Computed values

At the r2SCAN meta-GGA level, Cu₂La₃Ni₇ (R3̄m) (remark: metallic, and in good metals electrons carry most of the heat) shows a Pugh's ratio B/G of 3.39, a longitudinal sound velocity of 4.40 km s⁻¹, a shear-wave speed cs of 2.02 km s⁻¹, a Debye-averaged speed of sound of 2.28 km s⁻¹, a θD of 274 K and a minimal lattice thermal conductivity (k_min) of 0.76 W m⁻¹ K⁻¹.